First-principles data

Within r2SCAN meta-GGA, AuPt (R-3m) is found to have an E_f of 0.03 eV per atom.

Fe4N (Pm-3m) was studied in DFT (PBEsol), where its N(E) within ~0.2 eV of E_F equals 1.208 states/eV per atom, its near-E_F spin polarization equals -35.67 %, its Voigt–Reuss–Hill shear modulus equals 63.79 GPa, its E_Hill equals 169.2 GPa, its C12 equals 101.8 GPa and its C44 equals 50.22 GPa. Experimentally, it has a Young's modulus of 159 GPa (γ').